Computed values

clean monoclinic HfO2(-111) surface, surface O atom (bonded to 2 Hf, and to Ta of the adsorbate; 0.1 Å above the adsorbate-free surface's top heavy atom) beside intact adsorbed Ta(NMe2)5, adsorbate coverage of 0.76 per nm²; PBEsol ΔSCF on r2SCAN+rVV10 geometries (remark: its lab check passed, but had no case like this; partly dissociated, with a bond stretched by over 18%); O 1s BE (vs. E_vac of the adsorbate-free surface, one-point calibration to experiment) 535.36 eV; binding energy offset of the oxygen 1s photoemission peak from the substrate's own peak -0.29 eV
diffusion of the interstitial F along the Σ5 (310)[001] symmetric tilt grain boundary in L12 Al3Sc; r²SCAN (remark: not checked against measurements); segregation energy relative to the same defect in bulk Al3Sc (negative = favourable) -1.45 eV
Al(111) (clean surface), ordered monolayer of the carboxylic acid C12H22O2 (R-COOH → RCOO* + ½ H2, R = undec-10-enyl), molecular coverage 4.15 nm⁻², 2 per periodic cell; optB88-vdW on rev-vdW-DF2 geometries (remark: not checked against measurements; noisy by about 0.05 eV); work function of the surface without the monolayer 4.21 eV
4H-carborundum, pair made of an interstitial nitrogen atom and an interstitial nitrogen atom, 4H polytype, charge -2, on the C site with 4 Si at 1.88 to 1.90 Å, atom: N with 1 C at 1.44 Å and 2 Si at 1.67 to 1.75 Å, part of the defect; HSE06 ΔSCF on r2SCAN geometries (remark: such values missed their lab check); ΔE_B(N 1s) relative to N_C (q = +1) -3.51 eV
hafnium zirconate (HfZrO4) (Pc), manganese-on-hafnium substitution, polar orthorhombic phase, Hf and Zr in alternate (001) planes, charge 0, spin 3/2, about C1 symmetry, nucleus: O with 1 Mn at 1.85 Å and 2 Zr at 2.06 to 2.23 Å, 1.85 Å from the atom with the most spin; PBEsol on HSE06 geometries; isotropic ¹⁷O HFCC -1.67 MHz; axial component of the ¹⁷O hyperfine tensor, (A∥ − A_iso)/2 3.87 MHz; eQV_zz/h at the ¹⁷O nucleus -4.48 MHz; Voronoi atomic spin population ρ 0.050 electrons
amorphous SiO2 surface carrying 4.1 × 10¹⁴ OH/cm², band of the wag of CH2 bonded to C and N (mixed with the umbrella of CH3 bonded to C; 2 modes per cell) at the reacting site before the step (O)2Hf(NEtMe)2* + H2O → (O)2Hf(NEtMe)(OH)* + HNEtMe (earlier: Hf(NEtMe)4 binds at O-H and loses NEtMe as HNEtMe, then the grafted group loses NEtMe as HNEtMe to another O-H), lateral cell size 1.5 nm²; GGA-PBEsol (remark: not checked against measurements; one small patch, and a learned potential made the glass; rough, from few k-points); infrared band strength per cell, summed over the two in-plane axes 13 km/mol
amorphous multicomponent oxide with In, Ga and Zn cations in a mole ratio of 3:1:1, O atom (bonded to 2 In and 1 Ga; 1.75 Å from the defect) at interstitial H (charge +1; as a hydroxyl; nearest metals In at 2.6 Å, Ga at 2.7 Å, In at 2.7 Å, In at 2.9 Å and In at 3.0 Å); r²SCAN (remark: not checked against measurements; a learned potential made the glass; without the cell's charged background, about 0.2 eV higher per unit of positive charge; with the core hole its sign may differ); O 1s BE shift (initial state only) vs. mean O BE of the defect-free film 0.25 eV; initial-state chemical shift of the O 1s XPS binding energy from the same atom's defect-free value 0.42 eV
hydroxylated m-ZrO2(001) (7.5 bridging OH nm⁻²), reaction O-H* + InMe3 → O-InMe2* + CH4 (first ligand exchange), periodic cell with a 1.07 nm² cross section; rev-vdW-DF2//r2SCAN+rVV10 (remark: not checked against measurements); reactant adsorption energy (negative if bound) -0.92 eV; final-state energy with the by-product desorbed, referenced to the isolated reactants -1.91 eV; ΔE_rxn (separated reactants → separated products, best site found) -1.90 eV; reaction energy from isolated reactants to adsorbed products (before desorption) -2.12 eV; gaseous product desorption energy 0.21 eV
amorphous Ga-Zn-O with Ga:Zn = 1:5, O atom (neighbours Ga at 1.81 Å (which has 4 O), Zn at 1.93 Å (3 O), Zn at 1.96 Å (4 O); 2.93 Å from the defect) at an O vacancy (charge +1; the missing O was bonded to 1 Ga and 3 Zn; nearest metals Ga at 1.7 Å, Zn at 2.0 Å, Zn at 2.6 Å, Zn at 2.8 Å and Ga at 3.2 Å); r²SCAN (remark: a learned potential made the glass; this form is never the stable one in HSE06); integrated s spin density within the atom's PAW sphere 0.003 electrons; p contribution to the atom's net spin in its projector augmented-wave (PAW) sphere 0.040 electrons
O interstitial near the amorphous HfO2/amorphous In2O3 interface, interface 2, 2.9 Å into a-In2O3, charge +1: bonded to 1 Hf + 2 In, charge -2: bonded to 4 In; HSE (remark: one site in one model; its depth differs with its charge); integrated spin density in charge state -1 1 Bohr magnetons; distance from the O atom to its nearest bonded neighbor, In, in the -1 charge state 2.064 angstrom; atomic charge of O in the intrinsic atomic orbital basis, charge state -1 -0.65 e; Hirshfeld spin population of the most spin-polarized atom, O, charge state -1 0.51 Bohr magnetons
added Rh atom in a-As2Se3, charge q = -1, E_F − E_VBM = E_g/2, mean of the per-cell minimum-energy sites; PBEsol on r2SCAN geometries (remark: not checked against measurements; a learned potential made the glass; the guest binds to a flaw of the glass in some cells); incorporation energy with respect to bulk Rh -0.85 eV; solution energy with a gas-phase Rh atom as reference -7.52 eV
amorphous In-Ga-O with In:Ga = 2:1, In atom (neighbours O at 2.14, 2.15, 2.15, 2.32 and 2.55 Å; H at 1.74 Å; nearest metal Ga at 3.24 Å; 1.74 Å from the defect) at interstitial H (charge -1; as H on metal; nearest metals In at 1.7 Å, In at 2.7 Å, In at 2.9 Å, In at 3.3 Å and In at 3.4 Å); HSE06 ΔSCF on r2SCAN geometries (remark: not checked against measurements; a learned potential made the glass; usually not the lowest form at this charge; includes a lasting rearrangement of the glass; without the cell's charged background, about 0.2 eV higher per unit of positive charge); indium 3d core-level binding energy minus its mean value in the film without defects -0.25 eV
adsorbed Ti monomer on W(110) stretched biaxially by 3%; RPBE (remark: the same calculation in r2SCAN+rVV10 missed its lab check on metal adatoms); atomic adsorption energy with respect to the isolated atom (negative means binding) -5.067 eV
CH3C(CH2)CH3 adsorbed on the Al/Cu-terminated (101) surface of θ-CuAl2; rev-vdW-DF2 (remark: this method missed its lab check on binding energies); harmonic Gibbs free energy of adsorption at 10 Pa and 200 °C 0.68 eV; harmonic Gibbs free energy of adsorption at 10 Pa and 300 °C 0.91 eV; harmonic Gibbs free energy of adsorption at 10 Pa and 400 °C 1.13 eV
V_O with added F near the a-HfO2/a-Al2O3 interface, 1.9 Å deep in a-HfO2, measured from interface 1; HISS (remark: one site in one model; a metastable level in HSE06; a nearby site is lower; a lower state of another sort isn't counted; the same calculation in HSE06 missed its lab check); thermodynamic transition level ε(+1/0) relative to the valence band maximum of amorphous HfO2 5.13 eV
Cd(C2O4)2(H2O)2²⁻ (aq), octahedral, singlet, ligand bound by 4 carboxyl O; ligand, in any protonation state: oxalate; ωB97M-V/SMD//B3LYP-D4 with 12 explicit outer waters; combined IAO charge of all outer-sphere H2O molecules -0.34 e
CHOH adsorbed on Mo(110) precovered with 2.3 acac per nm², 1.75 nm² cell, acac: acetylacetonate; RPBE//rev-vdW-DF2 (remark: the same calculation in rev-vdW-DF2 missed its lab check on clean surfaces; the layer has a lower arrangement that the search missed); formation energy (gas-phase references: CH4, H2O, H2) 2.03 eV
unpassivated (10-10) face of wurtzite ZnO, ordered monolayer of the thiol C12H23F3S (R-SH → RS* + H*, R = 12,12,12-trifluorododecyl, H* on a surface anion), molecular coverage 3.98 nm⁻², 2 per periodic cell; BEEF-vdW on rev-vdW-DF2 geometries (remark: this kind of calculation missed its lab check; such changes were mostly too negative); coating-induced vacuum level shift without band bending 0.89 eV
Si(110), with one H on each top Si atom, etch step Cl(g) → Cl (on the site's own Si), with the surface's Si-Si parted (the first reaction of Cl• near the Si-Si chain bond of (*Si)(*SiH)2SiCl), 1.25 nm² cell; r2SCAN+rVV10; length of the newly formed Si-Cl bond in the product 2.08 angstrom
amorphous AlF3, ligand transfer F* + TiCl4 → Cl* + TiFCl3, which hands Cl to a top Al atom (originally bonded to 5 F), 1.39 nm² cell; RPBE//r2SCAN+rVV10 (remark: not checked against measurements; one site of one small amorphous model); adsorption energy before reaction (negative if bound) 0.09 eV; energy change of reaction, separated reactants to products after desorption 0.08 eV; reaction energy from the separated reactants to the adsorbed products, before desorption 0.48 eV; E_des of the gaseous product -0.41 eV
Zn2SnO4 (P4122) with Si on 25% of the Sn sites (3.1×10²¹ cm⁻³), periodic array of neutral dopants, at the undoped r2SCAN lattice, no spin-orbit coupling; HSE06 on r2SCAN geometries (remark: not checked against measurements; other states lie between the host-like edges); computed gap between occupied and unoccupied bands of the doped supercell at the sampled k-points 2.999 eV
acetylacetone (enol) adsorbed on TiN(111), with a full layer of F in the places of the next N, coverage 1.08 × 10¹⁴ cm⁻², molecular state; r2SCAN+rVV10 (remark: not checked against measurements; an idealized termination); E_ads (negative for stable adsorption) -0.56 eV
MgZnO2 (Pmc21) with 12.5% of the Zn sites occupied by Sb (2.6×10²¹ cm⁻³), ordered alloy, periodic neutral dopants, undoped r2SCAN lattice, site symmetry m, no SOC; TASK on r2SCAN geometries (remark: not checked against measurements; the host is distorted throughout the cell; another form is close in energy, and other methods may prefer it); mean energy of the minority-spin Sb p level in the conduction band (above the valence band edge) 5.42 eV; bottom of the minority-spin Sb p level in the conduction band (above the valence band edge) 4.40 eV; top of the minority-spin Sb p level in the conduction band (above the valence band edge) 7.13 eV; filling of the minority-spin Sb p level in the conduction band 0.0 %; share on Sb of the minority-spin Sb p level in the conduction band 45 %
wurtzite AlN:Mg,Zr (12.5 cation% Mg, 12.5 cation% Zr, substituted as whole cation columns along c), no applied stress, Al36Mg6Zr6N48 supercell, polarization reversed uniformly by way of the layered hexagonal phase; LDA (remark: not checked against measurements); barrier height for polarization switching 116.8 meV per formula unit; E_reversed − E_initial (dopants fixed in place) 4.3 meV per formula unit; c-axis spontaneous polarization, half the polarization change on switching 115.0 μC/cm²
H loss from Ta(CH3O)2(NH2)* to give Ta(CH3O)2(NH)* and H* on the N-terminated (10-11) facet of epsilon-TaN; RPBE//rev-vdW-DF2 (remark: this method puts whole depositions too far uphill); energy change of the surface reaction, each species adsorbed on its own -1.42 eV
GaN(10-10) with one NH2 adsorbed at each top-layer Ga site and one H at each top-layer N site, C atom (in CO; bonded to O, and to N and Ga of the surface) of reacted CO (turned into CH2NO (with NH2 from the slab, on Ga)), adsorbate coverage of 1.01 per nm²; HSE06 ΔSCF on r2SCAN+rVV10 geometries (remark: its lab check passed, but had no case like this; other products may be lower; less sure, as electrons probably drifted into a level that the hole pulls down); C 1s BE (vs. E_vac of the adsorbate-free surface, one-point calibration to experiment) 291.26 eV
orthorhombic MoCo2B4 (Immm); r2SCAN + spin-orbit coupling (remark: not checked against measurements); combined area of the spin-up and spin-down Fermi surfaces 20.8 Å⁻²; average carrier speed at the Fermi level 4.63 ×10⁵ m/s; DOS at E_F 0.254 states/(eV atom)
cubic elemental rhodium (Rh) (Fm-3m), solute element Co at the (111)-oriented free surface, vicinal (332) face without reconstruction, 12.3 Å terraces separated by close-packed B ledges (triangular microfacets), one Co solute per 8.0 Å of ledge, incorporated in place of an edge Rh atom; RPBE on rescaled PBEsol geometries; atomic magnetic moment of cobalt 2.0 Bohr magnetons
cubic columbium (Nb) (Im-3m), substitutional Ir on the Nb site at the 1/2⟨111⟩ edge dislocation, b = 1/2⟨111⟩, line direction ⟨112⟩, slip plane (110), defect spacing of 8.0 Å along the line; r2SCAN on PBEsol geometries (remark: this method missed its lab check in other metals); segregation energy to the dislocation, sign chosen so that positive means attraction 0.04 eV
β-Si3N4(0001) surface with 6.0 NH2 and 6.0 NH groups per nm², etch step (*N)2(*NH)Si(NH2) + HI(g) → (*N)2(*NH)SiI + NH3(g) (HI replacing NH2), lateral cell area of 1.50 nm²; rev-vdW-DF2//r2SCAN+rVV10 (remark: r2SCAN+rVV10 missed its lab check on barriers; a higher saddle may lie on the way; the saddle covers only a later part of the step; the saddle may be that of another motion); activation energy E_a, referenced to the adsorbed state 1.79 eV
CF3CHO* → CF3CO* + H* on Ir(111) already carrying 3.9 × 10¹⁴ N adatoms/cm², simulation cell of 1.03 nm² in the surface plane; rev-vdW-DF2 (remark: this method missed its lab check on clean surfaces' barriers); E_TS − E_IS, with the adsorbed reactant as initial state 0.15 eV; activation barrier for the back reaction starting from separately adsorbed products 0.63 eV
Mo(110)–monoclinic HfO2(010)–Mo(110) junction with O added at an areal density of 5.6 nm⁻², Hf atom (bonded to 1 N at 2.03 Å and 5 O at 2.11 to 2.21 Å; bonded to the added N; 3.2 Å into the monoclinic HfO2(010) from the electrode's outer plane) at N on O's site (4.5 Å into the monoclinic HfO2(010) from the electrode's outer plane) in a stack; PBEsol ΔSCF on r2SCAN geometries (remark: atoms' shifts narrowly missed their lab check; one small model of the interface; without the defect, a final state screened by an electron from the metal, up to 1 eV under the poorly screened one; the frozen core made Hf's shifts 21% too large in test molecules); E_B(Hf 4f, with defect) − E_B(Hf 4f, same atom without defect) -0.47 eV; initial-state contribution to the Hf 4f core-level shift relative to the same atom without the defect -0.61 eV; final-state contribution to the Hf 4f core-level shift relative to the same atom without the defect 0.14 eV